* Hf5RuZn4 [P4/mmm]: r²SCAN states at Fermi level with spin-orbit coupling 0.27 per eV per atom, cohesive energy with spin-orbit coupling 4.56 eV/atom